Computed values

PBEsol run on GeSi3 [Pmn21], neutral V_{Ge} center, 32-atom supercell finished: mean outward shift of the defect site's first shell of neighbours = -0.372 Å, largest shift of a host atom = 0.540 Å
PBE+D3(BJ) run on WNb3S7Se [P3m1], neutral V_{S} center (site 6 of 7), 36-atom supercell finished: mean outward shift of the defect site's first shell of neighbours = 0.015 Å, largest shift of a host atom = 0.081 Å
rev-vdW-DF2 run on WSeTe [P-6m2], neutral V_{Te} center, 24-atom supercell finished: mean outward shift of the defect site's first shell of neighbours = -0.177 Å, largest shift of a host atom = 0.227 Å
r2SCAN run on La4Mg3Zn [Im-3m], neutral V_{La} center, 32-atom supercell finished: mean outward shift of the defect site's first shell of neighbours = -0.113 Å, largest shift of a host atom = 0.201 Å
r2SCAN run on VTaC2 [R-3m], neutral Vac_{V} center, 28-atom supercell finished: mean outward shift of the defect site's first shell of neighbours = 0.056 Å, largest shift of a host atom = 0.103 Å
PBEsol run on SnGe5Si2 [P3m1], neutral V_{Sn} center, 32-atom supercell finished: mean outward shift of the defect site's first shell of neighbours = -0.571 Å, largest shift of a host atom = 0.637 Å
PBE run on Li2TaNbO6 [R3], neutral O vacancy (site 2 of 2), 40-atom cell finished: mean outward shift of the defect site's first shell of neighbours = 0.061 Å, largest shift of a host atom = 0.144 Å
PBE run on cubic Ti2C, neutral V_{Ti} center, 24-atom supercell finished: mean outward shift of the defect site's first shell of neighbours = 0.067 Å, largest shift of a host atom = 0.068 Å
PBEsol run on Sc2AlN3 [P-3m1], neutral V_{N} center (next to 6 Sc), 24-atom supercell finished: mean outward shift of the defect site's first shell of neighbours = 0.048 Å, largest shift of a host atom = 0.048 Å
r2SCAN run on SrCuSb [P63/mmc], neutral V_{Cu} center, 24-atom supercell finished: mean outward shift of the defect site's first shell of neighbours = -0.004 Å, largest shift of a host atom = 0.043 Å
PBE run on wurtzite ZnSe [P63mc], neutral Zn_{Se} center, 36-atom supercell finished: mean outward shift of the defect site's first shell of neighbours = 0.068 Å, largest shift of a host atom = 0.117 Å
PBE run on Pt5Au3 [I4/mmm], neutral Au vacancy (next to 4 Au and 8 Pt), 32-atom cell finished: mean outward shift of the defect site's first shell of neighbours = -0.063 Å, largest shift of a host atom = 0.113 Å
PBE run on ZnRh2O4 spinel, neutral V_{Rh} center, 56-atom supercell finished: mean outward shift of the defect site's first shell of neighbours = 0.180 Å, largest shift of a host atom = 0.199 Å
PBE+D3(BJ) run on InGaS2 [P-6m2], neutral V_{Ga} center, 32-atom supercell finished: mean outward shift of the defect site's first shell of neighbours = 0.124 Å, largest shift of a host atom = 1.103 Å
r2SCAN+D3(BJ) run on W2S2SeTe [P3m1], neutral V_{Te} center, 24-atom supercell finished: mean outward shift of the defect site's first shell of neighbours = -0.103 Å, largest shift of a host atom = 0.129 Å
r2SCAN run on chalcopyrite AgInSe2, neutral In_{Ag} center, 32-atom supercell finished: mean outward shift of the defect site's first shell of neighbours = 0.207 Å, largest shift of a host atom = 0.217 Å
PBE run on Ge4SSe2Te [R3m], neutral Se-on-Ge antisite (site 2 of 4), 32-atom cell finished: mean outward shift of the defect site's first shell of neighbours = 0.143 Å, largest shift of a host atom = 0.299 Å
r2SCAN run on WMoAl10 [P312], neutral V_{Al} center (site 2 of 5), 36-atom supercell finished: mean outward shift of the defect site's first shell of neighbours = -0.037 Å, largest shift of a host atom = 0.129 Å
r2SCAN run on InGaAl2Sb4 [I-42m], neutral Ga-on-Al antisite, 32-atom cell finished: mean outward shift of the defect site's first shell of neighbours = -0.009 Å, largest shift of a host atom = 0.010 Å
PBEsol run on L12 Pd3Fe, neutral Fe_{Pd} center, 32-atom supercell finished: mean outward shift of the defect site's first shell of neighbours = -0.032 Å, largest shift of a host atom = 0.048 Å
PBEsol run on Ti4CN3 [P4/mmm], neutral N_{C} center, 32-atom supercell finished: mean outward shift of the defect site's first shell of neighbours = 0.011 Å, largest shift of a host atom = 0.024 Å
PBE run on rhombohedral BiFeO3, neutral V_{Fe} center, 30-atom supercell finished: mean outward shift of the defect site's first shell of neighbours = 0.238 Å, largest shift of a host atom = 0.287 Å
r2SCAN run on GaAl5P4Sb2 [P1], neutral Al_{Sb} center (next to 3 Al and 1 Ga), 24-atom supercell finished: mean outward shift of the defect site's first shell of neighbours = -0.065 Å, largest shift of a host atom = 0.112 Å
PBEsol run on Si4GeSn3 [R3m], neutral Sn_{Si} center (next to 4 Si), 32-atom supercell finished: mean outward shift of the defect site's first shell of neighbours = 0.159 Å, largest shift of a host atom = 0.167 Å